{"formula": "Hf3S5Te", "sg": "R3", "xc": "LDA", "harmonic average of the effective mass of holes over crystal directions [m0]": 0.371}
{"formula": "AlOCl (aluminum oxychloride)", "sg": "Pmmn", "case": "2D slab, 1 layer", "xc": "r²SCAN+D3(BJ)", "EA [eV]": 1.26}
{"formula": "TiAs (titanium arsenide)", "sg": "P63/mmc", "case": "(11-20) facet, 9.1 Å film", "xc": "PET-OMat-S (machine-learned potential)", "surface energy σ [J/m²]": 1.30}
{"formula": "potassium tin lead iodide (K8SnPbI12)", "sg": "P2/m", "xc": "GGA-PBE", "remark": "doubtful: it includes the strain energy of another functional's geometry", "formation energy from the elements [eV/atom]": -1.33}